face-centered cubic Al(100)/orthorhombic RuB2(001) stack, lattice match 4 | r2SCAN+rVV10 | work of separation 3.96 J m-2 | shortest interfacial contact distance 2.15 angstrom | junction contact potential 0.791 eV
wolframite-type ZnWO4(010)/tetragonal SrWO4(101) stack | r2SCAN+rVV10 | work of separation 0.720 J m-2 | shortest interfacial contact distance 2.05 angstrom | potential step due to the interface dipole 1.37 eV